{"compound": "hydrogenated a-SiC containing 42 atom % H (Si40C44H60 supercell)", "system": "reaction Si-CH3 + HCl → Si-Cl + CH4 of one molecule with one Si-CH3 bond, at the bond with the most stable TS found", "method": "PBE0-D3(BJ) on r2SCAN+rVV10 geometries", "remark": "barely checked against measurements; the glass is a bond-switching model; probably about 0.2 eV too low, to judge by coupled cluster on molecules", "barrier height from the molecule's lowest-energy configuration adjacent to the bond [eV]": 1.06}
{"compound": "surface reaction CH3CH2CH2CH2_ads → CH3CH2CH2CH_ads + H_ads on single-crystal Ru(10-15)", "method": "optB88-vdW//rev-vdW-DF2", "remark": "the same calculation in rev-vdW-DF2 missed its lab check", "activation energy from the adsorbed reactant [eV]": 0.50}
{"compound": "gas-phase reaction BMe2Et → BMeEt + Me", "method": "PBE0-D3(BJ)", "remark": "not checked against measurements", "enthalpy of bond dissociation at 298 K [kJ/mol]": 420.6, "reaction entropy ΔSr (298 K, 1 bar) [J/(mol K)]": 168}
{"compound": "short-circuited Au(001)/BaTiO3(001)/Au(001) capacitor with a tetragonal P4mm film", "system": "17 cation planes thick, ending in BaO, fcc Au strained to fit the film, abrupt single-domain model", "method": "TASK on r2SCAN+rVV10 geometries", "remark": "the same calculation in HSE06 missed its lab check", "n-type Schottky barrier with polarisation pointing away from the interface [eV]": 1.69, "EC − EF at the interface that the polarisation points towards [eV]": 1.14, "hole barrier Φh at the interface with negative bound polarization charge [eV]": 0.93, "hole Schottky barrier height with polarization pointing toward the interface [eV]": 1.47}
{"compound": "CsCl-type RhGa", "system": "relaxed using the r2SCAN functional", "method": "r²SCAN", "Fermi velocity averaged over the Fermi surface [×10⁵ m/s]": 8.13}
{"compound": "diamond (C)", "system": "Ir_C, charge -1, atom: C with 3 C at 1.50 Å and 1 Ir at 1.84 Å, 1.8 Å from the defect", "method": "PBEsol ΔSCF on r2SCAN geometries", "remark": "such values missed their lab check", "C 1s core-level shift relative to the perfect crystal [eV]": -3.23}
{"compound": "the gas-phase dissociative ionization e⁻ + BiPh → Bi⁺ + Ph + 2 e⁻", "method": "ωB97M-V//ωB97X-D3(BJ)", "remark": "not checked against measurements; an atom's spin-orbit lowering may be too small", "0 K thermochemical threshold energy [eV]": 9.54}
{"compound": "Si(100)-(2×1), with one H on each dimer atom versus amorphous Si3N4 with 4.3 NH2 and 4.3 NH per nm²", "system": "initial uptake of Si2Cl6 with no inhibitor, under 10 Pa of precursor", "method": "transition-state theory on optB88-vdW//r2SCAN+rVV10 (no better than guessing on published processes)", "remark": "r2SCAN+rVV10 missed its lab check on sticking probabilities; first steps on ideal surfaces, not a film's selectivity; one patch of a glass that a learned potential made; the limits are for a further step that takes 1 s or no time; the slab has a lower form; this approach missed its lab check on selectivity", "lower bound on log10 of the ratio of the uptake rate on H-terminated Si to that on Si3N4 at 250 °C": -15.1, "lower bound on log10 of the ratio of the uptake rate on H-terminated Si to that on Si3N4 at 400 °C": -11.3, "lower bound on log10 of the ratio of the uptake rate on H-terminated Si to that on Si3N4 at 550 °C": -9.0, "log10 uptake rate ratio (H-terminated Si/Si3N4, 250 °C, upper bound)": -11.8, "log10 uptake rate ratio (H-terminated Si/Si3N4, 400 °C, upper bound)": -8.8, "log10 uptake rate ratio (H-terminated Si/Si3N4, 550 °C, upper bound)": -6.9}
{"compound": "AbA CaC AcA configuration of a WSe2/MoSe2/WSe2 heterostack (bottom → top)", "system": "stacking written from the bottom layer up, anion sites capitalized, lattice mismatch fully accommodated by strain", "method": "optB86b-vdW", "remark": "not checked against measurements", "vertical distance between the adjacent surface atomic planes of layers 1 and 2, counted from the bottom [Å]": 3.186, "vertical distance between the adjacent surface atomic planes of layers 2 and 3, counted from the bottom [Å]": 3.180}
{"compound": "c-Si", "system": "Ru_i, charge +1, spin 1/2, about D2d symmetry, nucleus: Si with 4 Si at 2.33 to 2.40 Å and 1 Ru at 2.44 Å, 2.44 Å from the atom with the most spin, mean of 4 alike", "method": "PBEsol on HSE06 geometries", "site spin magnetisation (Voronoi-cell integration) [electrons]": 0.060}
{"compound": "K interstitial in a-ZrO2", "system": "EF at midgap", "method": "r²SCAN", "remark": "not checked against measurements; a learned potential made the glass", "ground-state charge state [e]": 1}
{"compound": "hydroxylated monoclinic HfO2(-111), with 2.3 terminal OH and 2.3 bridging OH per nm²", "system": "surface Hf atom (bonded to 6 O, and to N of the adsorbate; 1.7 Å below the adsorbate-free surface's top heavy atom) beside the adsorbed product of the step O-H* + O-Hf(NEtMe)3* → (O)2Hf(NEtMe)2* + HNEtMe (earlier: Hf(NEtMe)4 binds at O-H and loses NEtMe as HNEtMe), coverage 0.76 per nm²", "method": "r2SCAN+rVV10", "remark": "the product may have lower forms", "minimum bond distance r_min(Hf–O) [Å]": 2.09, "longest Hf–O bond length [Å]": 2.29, "hafnium–nitrogen bond distance to the adsorbate [Å]": 2.35}
{"compound": "rock-salt TiN", "space_group": "Fm-3m", "system": "P on N's site next to a vacancy of N, in the lowest form on its migration path", "method": "GGA-PBEsol", "remark": "a rival form or path lies close; not checked against measurements", "lowest eigenvalue of the elastic dipole tensor (positive for lattice expansion) [eV]": 18.5, "median of the three elastic dipole tensor eigenvalues (positive when the crystal tends to expand) [eV]": 20.6, "largest principal value of the elastic dipole tensor (positive for lattice expansion) [eV]": 22.7}
{"compound": "gaseous MoCl3(OtBu)⁻", "system": "quartet, anion of: (tert-butoxo)trichloromolybdenum", "method": "ωB97X-D3(BJ)", "min. Mo-Cl distance (centre to ligand) [Å]": 2.328, "longest Mo–Cl distance from the central atom to a ligand [Å]": 2.404, "Mo–O interatomic distance [Å]": 1.898, "min ∠Cl-Mo-Cl [degrees]": 96, "largest Cl–Mo–Cl bond angle [degrees]": 145, "minimum Cl-Mo-O angle [degrees]": 94}
{"compound": "hexagonal Ag5 Ba1", "space_group": "P6/mmm", "system": "(10-11)-oriented single crystal, current direction [-12-10], completely diffuse boundary scattering at the surfaces", "method": "r2SCAN + a Boltzmann size-effect model", "remark": "not checked against measurements; its bulk resistivity comes from a calculation that missed its lab check", "square-wire resistivity at 295 K and 5 nm linewidth [uOhm cm]": 79.0, "square-wire resistivity at 295 K and 10 nm linewidth [uOhm cm]": 59.5, "square-wire resistivity at 295 K and 20 nm linewidth [uOhm cm]": 48.8}
{"compound": "the reaction AlH2Cl* → AlH2* + Cl* on Al/Ir-terminated IrAl(110)", "method": "r2SCAN+rVV10//rev-vdW-DF2", "remark": "the same calculation in rev-vdW-DF2 missed its lab check", "TS energy vs. gas-phase reactant [eV]": -3.21}
{"compound": "La,Nb-codoped polar orthorhombic ZrO2 (Pca2₁) with 6.25% La and 6.25% Nb on the cation sites", "system": "ε_biax = +2%, (001) film, one Zr28La2Nb2O64 SQS, monodomain, axes: 1 long, 3 along P (P = 0 in fluorite)", "method": "r2SCAN+rVV10", "remark": "not checked against measurements", "piezoelectric tensor component e33 [C/m²]": -2.68, "piezoelectric tensor component e31 [C/m²]": -3.97, "piezoelectric tensor component e32 [C/m²]": -2.57, "piezoelectric tensor component e15 [C/m²]": -0.65, "piezoelectric tensor component e24 [C/m²]": 0.57}
{"compound": "amorphous In-Ga-Zn-O (In:Ga:Zn = 1:2:1)", "system": "O atom (of a hydroxyl; neighbours Ga at 2.07 Å (which has 5 O), In at 2.23 Å (6 O), In at 2.25 Å (5 O); H at 0.978 Å; 0.98 Å from the defect) at interstitial H (charge +1; as a hydroxyl; nearest metals Ga at 2.5 Å, In at 2.7 Å, Zn at 2.7 Å, In at 2.9 Å and Ga at 2.9 Å), broadening of 1 eV, energy axis shifted so the ZnO peak matches experiment", "method": "r2SCAN with half a core hole", "remark": "not checked against measurements; a learned potential made the glass", "X-ray absorption cross-section σ at O K-edge peak 1 of 3 [Mb]": 1.52, "peak absorption cross section at the oxygen K edge (2nd peak out of 3) [Mb]": 1.05, "σ_abs at the 3rd of 3 O K-edge peaks [Mb]": 0.57}
{"compound": "oxygen vacancy near the a-HfO2/a-InGaZnO4 interface", "system": "d = 0.7 Å from interface 1 into a-InGaZnO4, first shell 1 Hf / 1 In / 1 Zn", "method": "r²SCAN", "remark": "one site in one model; a nearby site is lower; a lower state of another sort isn't counted; a lower structure may be missing; the same calculation in HSE06 missed its lab check", "effective Hubbard correlation energy U of the defect at charge +1 [eV]": -0.41}
{"compound": "AB-type thermal ALD of CoSi (A = Co(TMEDA)Cl2, B = SiH4) on the Co,Si-terminated CoSi(100) surface", "system": "doses: 10 Pa for 2 s then 100 Pa for 10 s, with 5 s purges, tmeda: tetramethylethylenediamine", "method": "a mean-field microkinetic model on optB88-vdW//rev-vdW-DF2 (worse than guessing on published processes)", "remark": "this model missed its lab check; growth from the precursor alone may be false; the precursor already loosens a ligand as it lands; the model has no sink for the precursor's carbon, so any that stays limits growth; some by-products' volatility is assumed; no growth of CoSi; that may be false, as this functional puts deposition too far uphill", "net growth per cycle of cobalt at a deposition temperature of 100 °C [atoms/nm²]": 0.036, "net growth per cycle of silicon at a deposition temperature of 100 °C [atoms/nm²]": 0.073}
{"compound": "amorphous Al2O3 surface at a coverage of 7.2 OH per nm²", "system": "C atom (bonded to 2 H and 2 C; C-C 1.52 to 1.53 Å) of intact adsorbed butanal, areal coverage of 0.90 per square nanometer", "method": "PBEsol ΔSCF on r2SCAN+rVV10 geometries", "remark": "one small patch, and a learned potential made the glass; the surface is metastable, as it has a lower form", "C 1s binding energy (referenced to the vacuum level of the adsorbate-free surface, calibrated to one measured line) [eV]": 291.09}
{"compound": "α-cristobalite SiO2(101) with 4.9 Q3 silanols (single Si-OH) per nm²", "system": "reaction O-BCl2* + H → O-BCl* + HCl (ligand's removal by a hydrogen atom; following O-H* + BCl3 → O-BCl2* + HCl; the grafted B is bonded to one O of the surface), 1.63 nm² simulation cell", "method": "HSE06-D3(BJ)//r2SCAN+rVV10", "remark": "not checked against measurements", "E_ads before reaction (negative = bound) [eV]": -0.05, "reaction energy from separated reactants to separated products [eV]": 0.71, "E_rxn with the gaseous product still adsorbed, relative to the separated reactants [eV]": 0.28, "ΔE_des of the gaseous product [eV]": 0.43}
{"compound": "InGaZnO4 (amorphous, low density, 5.53 g/cm³)", "system": "O atom (of a hydroxyl; neighbours Zn at 2.09 Å (which has 4 O), In at 2.11 Å (5 O), In at 2.27 Å (5 O); H at 0.970 Å; 0.97 Å from the defect) at an O vacancy holding two H (charge +2; as one H on metal and a hydroxyl; the missing O was bonded to 1 In, 1 Ga and 1 Zn; nearest metals Zn at 1.9 Å, In at 2.1 Å, Ga at 2.7 Å, Zn at 3.4 Å and Zn at 3.4 Å)", "method": "r²SCAN", "remark": "not checked against measurements; a learned potential made the glass; without the cell's charged background, about 0.2 eV higher per unit of positive charge; with the core hole its sign may differ", "O 1s binding energy shift in the initial-state approximation, relative to the O mean in the pristine film [eV]": 1.17, "O 1s BE shift (initial state only, same atom, defective minus pristine) [eV]": 1.75}
{"compound": "gas-phase dissociative ionization e⁻ + CF3COMe → CF3⁺ + CH3CO + 2 e⁻", "system": "parent molecule: 1,1,1-trifluoroacetone", "method": "CCSD(T)//ωB97X-D3(BJ)", "0 K thermochemical threshold energy [eV]": 12.67}
{"compound": "gaseous W(CF3)Cl5⁺", "system": "doublet, cation of: pentachloro(trifluoromethyl)tungsten", "method": "ωB97X-D3(BJ)", "W–C interatomic distance [Å]": 2.923, "min. W-Cl distance (centre to ligand) [Å]": 2.165, "longest W–Cl distance from the central atom to a ligand [Å]": 2.232, "minimum C-W-Cl angle [degrees]": 76, "maximum C–W–Cl valence angle [degrees]": 177, "min ∠Cl-W-Cl [degrees]": 87}
{"compound": "amorphous In-Zn oxide (In:Zn = 1:2)", "system": "Zn atom (bonded to 4 O at 1.95 to 2.11 Å), defect-free, quenched sample 1", "method": "HSE06 on r2SCAN geometries", "remark": "such values missed their lab check; a learned potential made the glass", "⁶⁷Zn quadrupolar coupling constant C_Q [MHz]": 22.3}
{"compound": "interstitial C at the Σ3 (111)[1-10] symmetric tilt grain boundary in CsCl-type RuAl", "system": "solute coverage 6.49 atoms/nm²", "method": "PBEsol + Landauer transport", "remark": "the same calculation in r2SCAN missed its lab check on pure metals' clean boundaries; the solute hardly binds there; the solute's site lies off the boundary plane; the solute changed the boundary's structure; may not be converged", "segregation-induced change in GB specific resistance [fΩ m²]": 0.37, "area-specific resistance [fΩ m²]": 1.86, "1 − T̄ (T̄ = mean electron transmission probability) [%]": 72.1, "area-normalized Landauer conductance [×10¹⁵ S/m²]": 0.3868}
{"compound": "bixbyite In2O3", "space_group": "Ia-3", "system": "interstitial Co, in the lowest form on its migration path", "method": "r²SCAN", "remark": "a rival form or path lies close; the supercell may bias an open shell's anisotropy; not checked against measurements", "lowest of the three principal elastic dipole components, charge +2, Fermi level pinned to the VBM (positive = lattice dilation) [eV]": 7.1, "second-largest principal value of the elastic dipole tensor Pij at q = +2 with the Fermi level at the valence band edge (positive sign for expansion) [eV]": 7.1, "highest elastic dipole principal value for the defect with charge +2, Fermi level at the top of the valence band (expansion positive) [eV]": 10.7}
{"compound": "gaseous AsI2⁻", "system": "singlet, anion of: arsenic diiodide", "method": "ωB97X-D3(BJ)", "remark": "a ground state's spin is unsure", "distance from central As to ligand I [Å]": 2.582, "θ(I–As–I) [degrees]": 98}
{"compound": "product complex of the gas-phase abstraction WH2Cp2 + Cl → WHCp2 + HCl", "system": "total electron spin 1/2", "method": "PW6B95-D3(BJ)//ωB97X-D3(BJ)", "remark": "not checked against measurements; strong spin-orbit coupling is left out", "enthalpy at 298 K with respect to the infinitely separated reactants [kJ/mol]": -157.1}
{"compound": "gas-phase reaction BEtCl2 → BHCl2 + C2H4", "method": "PBE0-D3(BJ)", "magnitude of the imaginary vibrational frequency at the first-order saddle point [1/cm]": 344, "length of the C-H bond being cleaved at the first-order saddle point [Å]": 1.833, "length of the B-C bond being cleaved at the first-order saddle point [Å]": 1.815, "dTS(B-H), forming bond [Å]": 1.223}
{"compound": "Si3Ge (P-4m2) with Te on 4.17% of the Si sites (1.5×10²¹ cm⁻³)", "system": "ordered alloy, periodic array of neutral dopants, site beside 2 Si and 2 Ge, at the undoped r2SCAN lattice, site symmetry mm2, no spin-orbit coupling", "method": "LAK on r2SCAN geometries", "remark": "the same calculation in HSE06 missed its lab check; another form is close in energy, and other methods may prefer it", "theoretical change in Eg on adding as many electrons to the undoped host in jellium [eV]": -0.006}